When monoclinic Ru₃Co₂Al₅ (#10) is calculated with DFT (PBE), the volume is 12.8 Å3/atom. When HfZr2TiS8 (P-4m2) is calculated with hybrid DFT (HSE06), the computed energy band gap is 1.21 eV.